Computed values

crystal  space group  method  remark  La₄B₂N₅–La₄B₂O₅ mixing energy (C2/m endmembers as reference) [meV/atom]
La4B2O3N2  Cm  TPSS  doubtful: it includes the strain energy of another functional's geometry  -78.86